Crystal & Symmetry & Case & Theory & Remark & Result \\
\hline
wurtzite zinc oxide & P6$_3$mc & complex of silver at the zinc position and hydrogen in an interstitial position, charge-state-specific ground-state geometry & HSE06 & not checked against measurements & formation energy change ΔE$_{form}$ at the VBM for defect charge +1 and a -1.5% hydrostatic change in cell volume 180 meV; formation energy change ΔE$_{form}$ at the VBM for defect charge +1 and a +1.5% hydrostatic change in cell volume -179 meV; E$_{form}$(ε$_{biax}$ = -2%) − E$_{form}$(ε$_{biax}$ = 0), (001) plane, q = +1, E$_F$ = E$_V$ 451 meV; E$_{form}$(ε$_{biax}$ = +2%) − E$_{form}$(ε$_{biax}$ = 0), (001) plane, q = +1, E$_F$ = E$_V$ -456 meV; change in defect formation energy at -1% strain under uniaxial stress along [100] for charge state +1, most favorable orientation, Fermi level at the VBM 71 meV; change in defect formation energy at +1% strain under uniaxial stress along [100] for charge state +1, most favorable orientation, Fermi level at the VBM -65 meV \\
amorphous Ga-Zn oxide (Ga:Zn = 1:1) & - & O atom (bonded to 1 Ga and 3 Zn; to 2 Ga and 1 Zn without the defect; 3.22 Å from the defect) at interstitial H (charge -1; as a hydroxyl; nearest metals Zn at 2.4 Å, Ga at 2.5 Å, Ga at 2.6 Å, Zn at 2.7 Å and Ga at 3.0 Å) & HSE06 on r2SCAN geometries & such values missed their lab check; a learned potential made the glass; metals trap two of the electrons; includes a lasting rearrangement of the glass & NQCC C_Q for ¹⁷O 3.50 MHz \\
a single Rh adatom on monolayer MoTe2 & - & - & r2SCAN+rVV10 & - & nearest Te neighbor distance in the transition-state geometry of the most favorable hop 2.52 angstrom; height above the topmost atom of the clean surface at the saddle point of the lowest-barrier hop 1.81 angstrom; q$_{Bader}$ at the saddle point of the easiest hop -0.11 e; abs(μ$_{spin}$) on the adatom (Hirshfeld, easiest-hop saddle) 0.74 Bohr magnetons \\
RhH(PF$_3$)$_4$* dissociation to RhH(PF$_3$)$_3$* + PF$_3$* on PF$_3$-precovered Rh(111) (1.9 PF$_3$ nm⁻²) & - & A = 1.57 nm² & RPBE//rev-vdW-DF2 & the top lies below the separated reactants or products & apparent activation energy relative to the gas-phase reactant 1.05 eV \\
interstitial H near the interface of HfO2 on Si(001) & - & 0.1 Å into the amorphous HfO2 from interface 2, the lower (001) face of Si against HfO2, bonded to 2 Si at charge +1, bonded to 1 Si at charge -1 & HISS & one site in one model; shallow levels aren't counted & stable charge state at the Si VBM 1 e; q(E$_F$ = E$_C$), Si -1 e \\
atomic H adsorbed on Si-terminated tetragonal WSi2(112) precovered with 4.8 F per nm² & - & 1.24 nm² cell & r2SCAN+rVV10//rev-vdW-DF2 & the same calculation in rev-vdW-DF2 missed its lab check on clean surfaces & formation energy referenced to gas-phase H$_2$ -0.41 eV; adsorption energy penalty vs. the clean surface (positive = weaker binding) 0.27 eV \\
O interstitial near the o-Hf$_{0.5}$Zr$_{0.5}$O$_2$(100)/a-SiO$_2$ interface & - & 0.8 Å into the amorphous SiO2 from interface 2, bonded to 1 O + 1 Si at charge +2, bonded to 1 Hf + 2 Si at charge -2, Fermi level at the VBM of orthorhombic Hf0.5Zr0.5O2, against O2 molecules & HISS & one site in one model; not checked against measurements & E$_f$ (q = +1) -1.51 eV; E$_f$ (q = 0) 0.51 eV; E$_f$ (q = -1) 4.55 eV \\
(10$\bar{1}$0) surface of AlN with one NH$_2$ group bound to each outermost aluminum atom and one hydrogen atom to each outermost nitrogen atom & - & Al atom (in C2H8AlN2; bonded to N and C, and to 2 N of the surface) of the adsorbed product of the step N-AlEt2* + N2H4 → N-AlEt(NHNH2)* + C2H6 (earlier: AlEt3 monomer binds at N-H and loses Et as C2H6), adsorbed at a surface density of 1.08 × 10¹⁴ per cm² & PBEsol ΔSCF on r2SCAN+rVV10 geometries & not checked against measurements; the product may have lower forms & Al 2p3/2 core-level shift relative to Al bonded to 3 C in gas-phase AlEt3 -1.84 eV \\
hydroxylated monoclinic HfO2(-111), with 2.3 terminal OH and 2.3 bridging OH per nm² & - & C atom (bonded to O and 3 C) of intact adsorbed tBuOH, coverage 0.76 per nm² & r2SCAN on r2SCAN+rVV10 geometries & - & Bader charge on C in the ground state 0.48 e; net Bader charge of the core-ionized carbon atom, core-hole charge included -0.57 e; Bader electrons gained by the adsorbate upon core-hole creation (overestimates the charge transfer) 0.11 \\
Al$_2$O$_3$/Al$_{0.25}$Ga$_{0.75}$N(0001) interface with a nearby nitrogen vacancy & - & d = 1.5 Å into Al$_{0.25}$Ga$_{0.75}$N, interface 1: Ga-polar Al$_{0.25}$Ga$_{0.75}$N(0001)/Al$_2$O$_3$ & r²SCAN & one site in one model; the defect moves or rebonds away from this site; a lower state of another sort isn't counted; the same calculation in HSE06 missed its lab check & energy of the +3/+1 transition level relative to the valence-band edge of Al$_{0.25}$Ga$_{0.75}$N 1.02 eV \\
MgO(100) with each replaced O exchanged for 2 Cl, 0.7 per nm², starting from the bare surface & - & recoil ejection of Mg from the surface, 0 K, 1.41 nm² cell, Mg kicked outward along the normal, 4 Mg-O and 1 Mg-Cl bonds to the surface, 2.45 Å below the topmost atom & r2SCAN+rVV10 on r2SCAN geometries & not checked against measurements & unrelaxed removal energy of neutral Mg (all atoms fixed) 10.56 eV \\
amorphous In-Zn mixed oxide with a molar In-to-Zn ratio of 1:3 & - & Zn atom (bonded to 4 O and 1 H; to 4 O without the defect; 1.79 Å from the defect) at an O vacancy with one H 2.4 Å away (charge -1; as H on metal; the missing O was bonded to 1 In and 3 Zn; the metals nearest to the vacant site are In at 1.7 Å, Zn at 1.8 Å, Zn at 2.0 Å, Zn at 2.3 Å and In at 3.3 Å) & LAK on r2SCAN geometries & such values missed their lab check; a learned potential made the glass; it may ionize in a larger cell; metals trap two of the electrons, and in HSE06 such forms are almost never as stable as charge +1 & ⁶⁷Zn NMR quadrupolar coupling parameter C_Q 30.6 MHz \\